amorphous In-Ga-Zn oxide (In:Ga:Zn = 1:1:2), O atom (bonded to 2 Ga and 1 Zn at 1.87 to 1.94 Å), defect-free, quenched sample 7 by r²SCAN (remark: such values missed their lab check; a learned potential made the glass) -> quadrupole coupling C_Q of ¹⁷O 5.00 MHz, field-gradient asymmetry η 0.17